ReAl(0 0 1) surface (space group #129) by DFT-r2SCAN -> work function φ 2.6 eV
Ta2NiAs(1 1 -2) surface (space group #11), ISPIN = 1 by DFT-r2SCAN -> work function φ 4.4 eV
MgPt3Ga3 (space group R-3), (2-1-13) surface by DFT-r2SCAN -> work function φ 4.3 eV
Ti2CuSb3(0 0 1) surface (space group #115) by r²SCAN+rVV10 -> work function φ 4.6 eV